compound & space group & theory & remark & result & experiment \\
\hline
Ag3FeO4 & C2/m & r2SCAN+U & - & largest atomic moment 4.00 μB; magnetisation 0.00 T; lead of parallel spins over the best other order -11.5 meV per magnetic atom & - \\
Pb2CdO2Cl2 & C2/m & HSE06 hybrid DFT & - & net magnetic moment 0.00 μB/atom & - \\
monoclinic NbTlOBr$_{4}$ & #5 & HSE06 hybrid DFT & - & calculated least direct gap 2.10 eV & - \\
Cs₂HNiO₅P & P2₁/m & r2SCAN meta-GGA & the magnetic order is undecided & largest atomic moment 1.63 μB; magnetisation 0.12 T; lead of parallel spins over the best other order 0.0 meV per magnetic atom & - \\
rhombohedral WZn$_{2}$Te$_{2}$Cl$_{4}$ & #160 & r2SCAN+rVV10 & - & formation energy -0.95 eV/atom & - \\
orthorhombic ScLaSrO$_{4}$ & #36 & r2SCAN+U & - & volume 14.8 Å³/atom & - \\
triclinic V$_{2}$Na$_{3}$O$_{5}$ & #2 & r2SCAN meta-GGA & - & formation energy -2.29 eV/atom & - \\
Rb2ThI6 & Fm-3m & HSEsol & - & calculated least direct gap 3.81 eV; density 4.59 g/cm³; energy above competing phases 27 meV/atom & - \\
Sr7P2N8 & Cmce & r2SCAN meta-GGA & - & volume 17.3 Å³/atom & - \\
orthorhombic SrRbAs & #62 & r2SCAN+rVV10 & - & density 3.91 g/cm³; cohesive energy 2.94 eV/atom & - \\
cubic Zn$_{2}$Sm & #227 & r2SCAN meta-GGA & 4f moments left out & net magnetic moment 0.00 μB/atom & - \\
rhombohedral CoMn$_{3}$Ge$_{4}$ & #146 & r2SCAN meta-GGA & - & calculated band gap 0.00 eV & - \\
LuSbTe & P4/nmm & r2SCAN meta-GGA & - & bulk modulus 67 GPa & - \\
CsLaHf2S6 & C2/m & r2SCAN meta-GGA & - & bulk modulus 25 GPa & - \\
trigonal NiPb$_{2}$BaO$_{6}$ & #162 & DFT (PBE) & - & formation energy -1.25 eV/atom & - \\
TlBiS2 & R-3m & r2SCAN+rVV10 & - & density 7.41 g/cm³; energy above competing phases -23 meV/atom; cohesive energy 3.26 eV/atom & - \\
KBO2 & I-42d & HSE06 hybrid DFT & - & net magnetic moment 0.00 μB/atom & - \\
hübnerite (manganese tungsten oxide) & - & HSE06 hybrid DFT & - & largest atomic moment 4.20 μB; magnetisation 0.00 T; lead of parallel spins over the best other order -9 meV per magnetic atom & ordered moment 4.42 μB (for Mn) \\
orthorhombic CaRaGe & #62 & r2SCAN meta-GGA & - & net magnetic moment 0.00 μB/atom & - \\
CsLiCd3S4 & R3m & r2SCAN meta-GGA & - & volume 25.8 Å³/atom & - \\
MnCrF4 & C2/m & r2SCAN meta-GGA & - & volume 12.9 Å³/atom & - \\
rhombohedral Cr$_{9}$Ba$_{12}$Sb$_{3}$O$_{34}$ & #146 & r2SCAN+U & the magnetic order is undecided & net magnetic moment 0.05 μB/atom & - \\
LaPdAsO6 & P312 & r2SCAN+rVV10 & - & density 6.05 g/cm³; energy above competing phases 44 meV/atom; cohesive energy 5.10 eV/atom & - \\
orthorhombic Mn$_{5}$P$_{2}$Se$_{2}$ & #49 & r2SCAN meta-GGA & - & largest atomic moment 3.94 μB; magnetisation 0.00 T; lead of parallel spins over the best other order -499.4 meV per magnetic atom & - \\
CaYReH6 & F-43m & r2SCAN meta-GGA & - & formation energy -0.64 eV/atom & - \\
ScSeI & Pmmn & r2SCAN+rVV10 & - & density 4.51 g/cm³; energy above competing phases -3 meV/atom; cohesive energy 4.53 eV/atom & - \\
orthorhombic ThCsI$_{2}$Cl$_{3}$ & #74 & HSE06 hybrid DFT & - & calculated least direct gap 4.19 eV & - \\
trigonal Na$_{2}$LiAlB$_{2}$O$_{6}$ & #164 & HSE06 hybrid DFT & - & calculated least direct gap 5.51 eV & - \\
cubic SiO$_{2}$ & #214 & DFT (PBE) & - & formation energy -2.62 eV/atom & SiO2 (cristobalite): formation enthalpy -909.5 kJ/mol (298 K, marked uncertain) \\
Ho3Hg & Pnma & r2SCAN meta-GGA & 4f moments left out & largest atomic moment 0.11 μB; magnetisation 0.08 T; size of the spin polarisation at Fermi level 21 %; lead of parallel spins over the best other order 6 meV per magnetic atom & - \\
orthorhombic TiNaCl$_{4}$ & #69 & r2SCAN meta-GGA & - & largest atomic moment 0.79 μB; magnetisation 0.00 T; lead of parallel spins over the best other order -14 meV per magnetic atom & - \\
cubic K$_{3}$RbCl$_{4}$ & #221 & r2SCAN+rVV10 & - & volume 31.6 Å³/atom & - \\